Calculated properties

r2SCAN+rVV10 run on a-Al31.4Hf11.6O30.2N26.8 (remark: a learned potential made the glass) finished: Cahill-Pohl lower limit to the thermal conductivity at room temperature = 1.2 W/mK, high-temperature amorphous limit of thermal conductivity (Cahill–Pohl) = 1.5 W/mK, longitudinal acoustic velocity = 6.41 km s⁻¹, transverse sound velocity = 3.50 km s⁻¹
r2SCAN+rVV10 run on amorphous germanium-arsenic-tellurium-selenium (13 at.% Ge, 42 at.% As, 25 at.% Te and 20 at.% Se) (remark: a learned potential made the glass; its conductivities tend to be high) finished: Cahill-Pohl lower limit to the thermal conductivity at room temperature = 0.29 W/mK, high-temperature amorphous limit of thermal conductivity (Cahill–Pohl) = 0.29 W/mK, longitudinal acoustic velocity = 2.40 km s⁻¹, transverse sound velocity = 1.31 km s⁻¹
r2SCAN+rVV10 run on a-Si19.9Hf10.8Al9.2O30.1N30.1 (remark: a learned potential made the glass) finished: Cahill-Pohl lower limit to the thermal conductivity at room temperature = 1.2 W/mK, high-temperature amorphous limit of thermal conductivity (Cahill–Pohl) = 1.4 W/mK, longitudinal acoustic velocity = 6.29 km s⁻¹, transverse sound velocity = 3.52 km s⁻¹
r2SCAN+rVV10 run on a-In12.7Sn11.4W6Si3.3O66.6 (remark: a learned potential made the glass) finished: Cahill-Pohl lower limit to the thermal conductivity at room temperature = 0.84 W/mK, high-temperature amorphous limit of thermal conductivity (Cahill–Pohl) = 0.92 W/mK, longitudinal acoustic velocity = 4.55 km s⁻¹, transverse sound velocity = 2.37 km s⁻¹
r2SCAN+rVV10 run on amorphous germanium-arsenic-selenium (15 at.% Ge, 35 at.% As and 50 at.% Se) (remark: a learned potential made the glass; its conductivities tend to be high) finished: Cahill-Pohl lower limit to the thermal conductivity at room temperature = 0.29 W/mK, high-temperature amorphous limit of thermal conductivity (Cahill–Pohl) = 0.29 W/mK, longitudinal acoustic velocity = 2.38 km s⁻¹, transverse sound velocity = 1.30 km s⁻¹
r2SCAN+rVV10 run on amorphous Si86C14 at 2.503 g/cm³ (remark: a learned potential made the glass) finished: Cahill-Pohl lower limit to the thermal conductivity at room temperature = 1.2 W/mK, high-temperature amorphous limit of thermal conductivity (Cahill–Pohl) = 1.5 W/mK, longitudinal acoustic velocity = 8.12 km s⁻¹, transverse sound velocity = 4.73 km s⁻¹
r2SCAN+rVV10 run on amorphous silver-germanium-antimony-tellurium (25 at.% Ag, 9 at.% Ge, 14 at.% Sb and 52 at.% Te) (remark: a learned potential made the glass; its conductivities tend to be high) finished: Cahill-Pohl lower limit to the thermal conductivity at room temperature = 0.31 W/mK, high-temperature amorphous limit of thermal conductivity (Cahill–Pohl) = 0.32 W/mK, longitudinal acoustic velocity = 2.67 km s⁻¹, transverse sound velocity = 1.37 km s⁻¹
r2SCAN+rVV10 run on a-(Ti0.35Te0.65)O2 (remark: a learned potential made the glass) finished: Cahill-Pohl lower limit to the thermal conductivity at room temperature = 0.70 W/mK, high-temperature amorphous limit of thermal conductivity (Cahill–Pohl) = 0.74 W/mK, longitudinal acoustic velocity = 3.71 km s⁻¹, transverse sound velocity = 2.14 km s⁻¹
r2SCAN+rVV10 run on a-Al23.3Sr8.8Hf8O59.8 (remark: a learned potential made the glass) finished: Cahill-Pohl lower limit to the thermal conductivity at room temperature = 1.0 W/mK, high-temperature amorphous limit of thermal conductivity (Cahill–Pohl) = 1.1 W/mK, longitudinal acoustic velocity = 5.46 km s⁻¹, transverse sound velocity = 2.93 km s⁻¹
r2SCAN+rVV10 run on a-Zn30.3Sn10.5Al3.1O56 (remark: a learned potential made the glass) finished: Cahill-Pohl lower limit to the thermal conductivity at room temperature = 0.98 W/mK, high-temperature amorphous limit of thermal conductivity (Cahill–Pohl) = 1.1 W/mK, longitudinal acoustic velocity = 5.23 km s⁻¹, transverse sound velocity = 2.64 km s⁻¹
r2SCAN+rVV10 run on a-Ge19.6Zn15.7Al3.9O60.8 (remark: a learned potential made the glass) finished: Cahill-Pohl lower limit to the thermal conductivity at room temperature = 0.96 W/mK, high-temperature amorphous limit of thermal conductivity (Cahill–Pohl) = 1.1 W/mK, longitudinal acoustic velocity = 5.08 km s⁻¹, transverse sound velocity = 2.65 km s⁻¹
r2SCAN+rVV10 run on a-Ta19.4Si7.4La4O69.2 (remark: a learned potential made the glass) finished: Cahill-Pohl lower limit to the thermal conductivity at room temperature = 0.75 W/mK, high-temperature amorphous limit of thermal conductivity (Cahill–Pohl) = 0.81 W/mK, longitudinal acoustic velocity = 3.94 km s⁻¹, transverse sound velocity = 2.23 km s⁻¹